DFT results

We ran transition-state theory on HSE06-D3(BJ)//r²SCAN+rVV10 on the reaction O-H* + HfCp(NMe2)3 → O-Hf(C5H5)(NMe2)2* + HNMe2 (HfCp(NMe2)3 = (cyclopentadienyl)tris(dimethylamido)hafnium) at a full inhibitor layer of bis(dimethylamino)dimethylsilane (bound by SiMe2(NMe2)2 + H* → SiC4H12N* + C2H7N; 2.1 per nm²) on a-SiO2 with a surface OH coverage of 4.1 per nm² (1.45 nm² supercell, gas pressure 10 Pa) (remark: not checked against measurements; an unconfirmed saddle; one patch of a glass that a learned potential made; the slab has a lower form; with estimated vibrations) and found that its Arrhenius activation energy of the reaction from the adsorbed state (250 °C) is 0.77 eV, its log10 of the rate constant of the reaction from the adsorbed state in s⁻¹ (250 °C) is 2.4 and its log10 of the reaction probability per collision (250 °C) is -9.5.
We ran transition-state theory on optB88-vdW//r²SCAN+rVV10 on the reaction [C5H6O2]H* + Ta(NMe2)5 → [C5H6O2]Ta(NMe2)4* + HNMe2 (Ta(NMe2)5 = pentakis(dimethylamido)tantalum) at a full inhibitor layer of acetylacetone (enol) (bound by Hacac → C5H7O2* + ½ H2; 2.5 per nm²) on bare Ru(0001) (1.57 nm² cell, gas at 10 Pa) (remark: not checked against measurements; from a constrained structure, not a true saddle; with estimated vibrations) and found that its Arrhenius activation energy of the reaction from the adsorbed state (250 °C) is 0.76 eV, its log10 of the rate constant of the reaction from the adsorbed state in s⁻¹ (250 °C) is 1.7, its log10 of the reverse rate constant in s⁻¹ (250 °C) is 1.8 and its log10 of the reaction probability per collision (250 °C) is -6.5.
When the reaction N-H* + Ti(NMe2)4 → N-Ti(NMe2)3* + HNMe2 (Ti(NMe2)4 = tetrakis(dimethylamido)titanium) at a full inhibitor layer of acetic acid (bound by AcOH + NH2* → C2H3O2* + NH3; 4.3 per nm²), less one molecule per cell, on a-Si3N4 with 4.3 NH2/nm² and 4.3 NH/nm² (1.16 nm² supercell, gas pressure 10 Pa) is calculated with transition-state theory on HSE06-D3(BJ)//r²SCAN+rVV10 (remark: not checked against measurements; from a constrained structure, not a true saddle; its edge-sharing tetrahedra may be unusually reactive; one patch of a glass that a learned potential made; the slab has a lower form; with estimated vibrations), the Arrhenius activation energy of the reaction from the adsorbed state (250 °C) is 0.98 eV, the log10 of the rate constant of the reaction from the adsorbed state in s⁻¹ (250 °C) is 1.4, the log10 of the reverse rate constant in s⁻¹ (250 °C) is 10.6 and the log10 of the reaction probability per collision (250 °C) is -10.1.
We ran transition-state theory on optB88-vdW//r²SCAN+rVV10 on the reaction Si2Cl6 → Si(SiCl3)Cl2* + Cl* on clean Cu(111) (0.88 nm² supercell, gas pressure 10 Pa) (remark: r2SCAN+rVV10 missed its lab check on sticking probabilities; a lower, reacted state exists; with estimated vibrations) and found that its Arrhenius activation energy of the reaction from the adsorbed state (250 °C) is 0.80 eV, its log10 of the rate constant of the reaction from the adsorbed state in s⁻¹ (250 °C) is 5.1, its log10 of the reverse rate constant in s⁻¹ (250 °C) is -3.7 and its log10 of the reaction probability per collision (250 °C) is -6.4.
When the reaction Ru(dmbd)(CO)3 → Ru(dmbd)(CO)2* + CO* (Ru(dmbd)(CO)3 = tricarbonyl(2,3-dimethylbutadiene)ruthenium) at a full inhibitor layer of trimethoxy(propyl)silane (bound by Si(nPr)(OMe)3 → SiC5H13O2* + CH3O*; 1.7 per nm²) on bare TiN(100) surface (1.78 nm² supercell, gas pressure 10 Pa) is calculated with transition-state theory on optB88-vdW//r²SCAN+rVV10 (remark: not checked against measurements; an unconfirmed saddle; its electronic state is in doubt; with estimated vibrations), the Arrhenius activation energy of the reaction from the adsorbed state (250 °C) is 1.42 eV, the log10 of the rate constant of the reaction from the adsorbed state in s⁻¹ (250 °C) is -1.9 and the log10 of the forward rate per site in s⁻¹, ignoring the reverse reaction (250 °C) is -10.3.
When the reaction [C5H7O2]* + HfCp2Me2 → Me* + [C5H7O2]Hf(C5H5)2Me* (HfCp2Me2 = bis(cyclopentadienyl)dimethylhafnium) at a full inhibitor layer of acetylacetone (enol) (bound by Hacac + OH* → C5H7O2* + H2O; 3.3 per nm²) on a-HfO2 with a surface OH coverage of 6.7 per nm² (1.19 nm² supercell, gas pressure 10 Pa) is calculated with transition-state theory on rev-vdW-DF2//r²SCAN+rVV10 (remark: not checked against measurements; a higher saddle may lie on the way; an unconfirmed saddle; one patch of a glass that a learned potential made; with estimated vibrations), the Arrhenius activation energy of the reaction from the adsorbed state (250 °C) is 1.81 eV, the log10 of the rate constant of the reaction from the adsorbed state in s⁻¹ (250 °C) is -6.2 and the log10 of the forward rate per site in s⁻¹, ignoring the reverse reaction (250 °C) is -15.5.
When the reaction Si-H* + MoCp2H2 → Si-MoH2(C5H5)* + CpH (MoCp2H2 = bis(cyclopentadienyl)dihydridomolybdenum) on Si(100)-(2×1) with two H per dimer, one on each dimer atom (1.18 nm² supercell, gas pressure 10 Pa) is calculated with transition-state theory on rev-vdW-DF2//r²SCAN+rVV10 (remark: this method missed its lab check on sticking probabilities; a higher saddle may lie on the way; a lower path may exist; with estimated vibrations), the Arrhenius activation energy of the reaction from the adsorbed state (250 °C) is 1.39 eV, the log10 of the rate constant of the reaction from the adsorbed state in s⁻¹ (250 °C) is -0.6, the log10 of the reverse rate constant in s⁻¹ (250 °C) is 10.0 and the log10 of the reaction probability per collision (250 °C) is -14.0.
When the reaction Ru(EtCp)2 → C14H17Ru* + H* (by C-H scission; Ru(EtCp)2 = bis(ethylcyclopentadienyl)ruthenium) at a full inhibitor layer of bis(dimethylamino)dimethylsilane (bound by SiMe2(NMe2)2 → SiC4H12N* + C2H6N*; 1.3 per nm²) on bare W(110) (1.48 nm² cell, gas at 10 Pa) is calculated with transition-state theory on optB88-vdW//r²SCAN+rVV10 (remark: not checked against measurements; an unconfirmed saddle; the inhibitors move aside, over an unknown barrier; with estimated vibrations), the Arrhenius activation energy of the reaction from the adsorbed state (250 °C) is 1.25 eV, the log10 of the rate constant of the reaction from the adsorbed state in s⁻¹ (250 °C) is 0.6, the log10 of the reverse rate constant in s⁻¹ (250 °C) is 4.9 and the log10 of the reaction probability per collision (250 °C) is -10.0.
We ran transition-state theory on rev-vdW-DF2//r²SCAN+rVV10 on the reaction MoO2Cl2 → MoOCl* + O* + Cl* (in which further bonds part too) on bare C54-TiSi2(001) slab (1.57 nm² supercell, gas pressure 10 Pa) (remark: this method missed its lab check on sticking probabilities; a lower path may exist; other bonds change too; the slab has a lower form; with estimated vibrations) and found that its Arrhenius activation energy of the reaction from the adsorbed state (250 °C) is 0.30 eV, its log10 of the rate constant of the reaction from the adsorbed state in s⁻¹ (250 °C) is 9.8, its log10 of the reverse rate constant in s⁻¹ (250 °C) is 4.2 and its log10 of the reaction probability per collision (250 °C) is 0.0.
When the reaction O-H* + Mo(PhEt)2 → O-Mo(PhEt)(PhEt·H)* (Mo(PhEt)2 = bis(ethylbenzene)molybdenum) on a-Ta2O5 with a surface OH coverage of 4.7 per nm² (1.27 nm² supercell, gas pressure 10 Pa) is calculated with transition-state theory on optB88-vdW//r²SCAN+rVV10 (remark: r2SCAN+rVV10 missed its lab check on sticking probabilities; a lower path may exist; crowded by its periodic images; one patch of a glass that a learned potential made; the slab has a lower form), the Arrhenius activation energy of the reaction from the adsorbed state (250 °C) is 1.12 eV, the log10 of the rate constant of the reaction from the adsorbed state in s⁻¹ (250 °C) is 1.7 and the log10 of the forward rate per site in s⁻¹, ignoring the reverse reaction (250 °C) is 1.2.
We ran transition-state theory on r²SCAN+rVV10 on the reaction F* + SiMe3(NMe2) → NMe2* + SiMe3F (SiMe3(NMe2) = (dimethylamino)trimethylsilane) on amorphous Al2O3 bearing 7.2 fluorine atoms per square nanometer (1.11 nm² supercell, gas pressure 10 Pa) (remark: this method missed its lab check on sticking probabilities; one patch of a glass that a learned potential made; other bonds change too; the slab has a lower form) and found that its Arrhenius activation energy of the reaction from the adsorbed state (250 °C) is 1.86 eV, its log10 of the prefactor of the reaction from the adsorbed state in s⁻¹ (250 °C) is 13.3, its log10 of the rate constant of the reaction from the adsorbed state in s⁻¹ (250 °C) is -4.6, its log10 of the reverse rate constant in s⁻¹ (250 °C) is 7.4 and its log10 of the reaction probability per collision (250 °C) is -7.7.
When the reaction [C6H5N]H* + ZnEt2 → [C6H5N]ZnEt* + C2H6 (ZnEt2 = diethylzinc) at a full inhibitor layer of aniline (bound by aniline → C6H6N* + ½ H2; 2.6 per nm²) on clean Mo(110) (1.54 nm² supercell, gas pressure 10 Pa) is calculated with transition-state theory on optB88-vdW//r²SCAN+rVV10 (remark: not checked against measurements; its electronic state is in doubt; with estimated vibrations), the Arrhenius activation energy of the reaction from the adsorbed state (250 °C) is 1.43 eV, the log10 of the rate constant of the reaction from the adsorbed state in s⁻¹ (250 °C) is -0.6, the log10 of the reverse rate constant in s⁻¹ (250 °C) is -7.2, the Arrhenius activation energy of desorption of the gaseous product (250 °C) is 0.35 eV and the log10 of the rate constant of desorption of the gaseous product in s⁻¹ (250 °C) is 10.1.
We ran transition-state theory on r²SCAN+rVV10 on the reaction aniline → C6H6N* + H* (by C-H scission, on the surface's metal atoms) on bare tetragonal W2N(001), of the β-Mo2N type (1.46 nm² supercell, gas pressure 10 Pa) (remark: this method missed its lab check on sticking probabilities; the slab has a lower form) and found that its Arrhenius activation energy of the reaction from the adsorbed state (250 °C) is 0.49 eV, its log10 of the prefactor of the reaction from the adsorbed state in s⁻¹ (250 °C) is 12.4, its log10 of the rate constant of the reaction from the adsorbed state in s⁻¹ (250 °C) is 7.7, its log10 of the reverse rate constant in s⁻¹ (250 °C) is 4.4 and its log10 of the reaction probability per collision (250 °C) is 0.0.
We ran transition-state theory on r²SCAN+rVV10 on the reaction Ru(PhEt)(Et-chd) → Ru(PhEt)* + Et-chd (Ru(PhEt)(Et-chd) = (1-ethyl-1,4-cyclohexadiene)(ethylbenzene)ruthenium) on Cu2O(100) with 5.6 bridging OH per nm² (a model of copper's native oxide) (1.43 nm² cell, gas at 10 Pa) (remark: this method missed its lab check on sticking probabilities; a higher saddle may lie on the way; a lower path may exist; crowded by its periodic images; with estimated vibrations) and found that its Arrhenius activation energy of the reaction from the adsorbed state (250 °C) is 2.42 eV, its log10 of the prefactor of the reaction from the adsorbed state in s⁻¹ (250 °C) is 12.2 and its log10 of the rate constant of the reaction from the adsorbed state in s⁻¹ (250 °C) is -11.2.
We ran transition-state theory on rev-vdW-DF2//r²SCAN+rVV10 on the reaction O-H* + MoO2Cl2 → O-MoO2Cl* + HCl at a full inhibitor layer of ethanol (bound by EtOH + OH* → C2H5O* + H2O; 3.4 per nm²) on native oxide of tungsten, modeled as amorphous WO3 with 4.1 OH per nm² (1.46 nm² supercell, gas pressure 10 Pa) (remark: not checked against measurements; one patch of a glass that a learned potential made; with estimated vibrations) and found that its Arrhenius activation energy of the reaction from the adsorbed state (400 °C) is 1.07 eV, its log10 of the rate constant of the reaction from the adsorbed state in s⁻¹ (400 °C) is 5.2, its log10 of the reverse rate constant in s⁻¹ (400 °C) is 10.4 and its log10 of the reaction probability per collision (400 °C) is -7.6.
When the reaction C4H12NSi* + H2 → C4H13NSi + H* at a full inhibitor layer of bis(dimethylamino)dimethylsilane (bound by SiMe2(NMe2)2 + H* → SiC4H12N* + C2H7N; 2.3 per nm²) on hydroxylated m-ZrO2(-111), bridging OH coverage 4.5 nm⁻² (1.33 nm² supercell, gas pressure 10 Pa) is calculated with transition-state theory on ωB97M-V//r²SCAN+rVV10 (remark: r2SCAN+rVV10 missed its lab check on layers' densities and losses; a higher saddle may lie on the way), the Arrhenius activation energy of the reaction from the adsorbed state (250 °C) is 1.90 eV, the log10 of the rate constant of the reaction from the adsorbed state in s⁻¹ (250 °C) is -6.8 and the log10 of the reaction probability per collision (250 °C) is -20.3.